First-principles data

We ran HSE06 (partly with r2SCAN force constants) + T-matrix on Ge on C's site in 4H-SiC (P63mc) (4H polytype, hexagonal (h) C site, charge +2, 2 unpaired electrons) (remark: not checked against measurements; the defect's scattering is probably a little low; a charged defect's resonance can depend on the cell's size; leaves out scattering by the defect's spin or reorientation; rough, as its electronic state depends on the k-points; the force constants are rough) and found that its lowest resonant phonon-scattering frequency (sharp or broad, from the scattering phase shifts) is 2.2 THz.